Computed values

crystal; symmetry; case; functional; remark; result
MgInSnBi; P4mm; (110) surface, 9.7 Å film; r2SCAN+SOC; doubtful; density of states within about 0.2 eV of the Fermi level 0.401 states/eV per atom
PdNiTe(010) surface; Pnma, #62; t_film = 3.7 Å; r2SCAN meta-GGA; doubtful: the gap is so narrow that the bands may be crossed or inverted; computed smallest direct gap 0.109 eV
TaPtS₂Se₂; Cm, #8; nanosheet, 1-layer-thick film; HSE06+D3(BJ); doubtful; work function 4.71 eV
Zn₃Al₃Ga₂; R3̄m, #166; -; DFT (PBEsol); -; volume 15.8 Å³/atom
WMo₂Se₂Te₄; P6̄m2, #187; -; DD-r2SCANH; -; "computed widest gap near the Fermi level 0.783 eV; computed gap between filled and empty levels 0.783 eV"
breyite (CaSiO3); P-1; Sb substituting for Si (site 1 of 3), 1 in 6; r2SCAN meta-GGA; -; "net spin moment of the cell 1 μB; largest spin moment on one atom 0.212 μB"
TiRuPtAl; P4mm, #99; Zr-for-Ti substitution, site fraction 1/8; SevenNet-0 (machine-learned potential); -; substitution energy 0.40 eV
Zr3Ge2; P4/mbm; -; WC; -; density of states within about 0.4 eV of the Fermi level 0.709 states/eV per atom
TaIr4Al5; P4/mmm; (110) surface, 8.3 Å film; r2SCAN+SOC; -; work function 4.82 eV
LaFeSi₂(001) surface; Cmcm, #63; t_film = 8.0 Å; HSE06 hybrid DFT; doubtful: it includes the strain energy of another functional's geometry; surface energy 0.73 J/m2
HfRhPdSn; F-43m; -; rMS-RPBEl; -; density of states within about 0.4 eV of the Fermi level 0.562 states/eV per atom
InGa5Al2As8; C2; -; r2SCAN meta-GGA; -; electron effective mass 0.08 m_e